DFT results

## Cs2CeSe2Cl2 in I4/mmm
DFT-HSE06 results
calculated smallest direct band-gap energy Eg,dir: 0.99 eV
calculated band-gap energy (incl. SOC): 0.77 eV
calculated Eg^dir (with SOC): 0.77 eV

## triclinic NbAgS4 in P1, triclinic
DFT-r2SCAN results
incompressibility K: 15.4 GPa

## tetragonal InAu3Ag4Ba2 in P-4m2, tetragonal
DFT-r2SCAN results
mean Ba Bader volume: 26.7 Å3
mean Ag Bader volume: 22.3 Å3
mean Au Bader volume: 27.2 Å3
mean In Bader volume: 23.5 Å3

## orthorhombic Pt14IrCo in Amm2, orthorhombic
DFT-r2SCAN results
magnetic moment at the Co site: 2.39 μ_B
magnetic moment at the Ir site: 0.69 μ_B

## Li2MnGeBr6 in R3
r2SCAN+U+rVV10 results
Li–Br nearest-neighbor distance: 2.66 Å
Mn–Br nearest-neighbor distance: 2.66 Å
Ge–Br nearest-neighbor distance: 2.75 Å

## cubic YBaB12 in Fm-3m, cubic
DFT-r2SCAN results
volume: 10 A^3/atom

## monoclinic K3VO4·7H2O in P2_1, monoclinic
DFT-r2SCAN results
potassium 3p occupation number per atom: 6.0
occupied K 3p band centre relative to the VBM: -11.17 eV
vanadium 3d occupation number per atom: 3.0
occupied V 3d band centre relative to the VBM: -2.21 eV
oxygen 2p occupation number per atom: 5.0
occupied O 2p band centre relative to the VBM: -2.49 eV

## orthorhombic Mo6W3NbTa2 in Immm, orthorhombic
DFT-r2SCAN results
N(EF) with SOC: 0.46 per eV per atom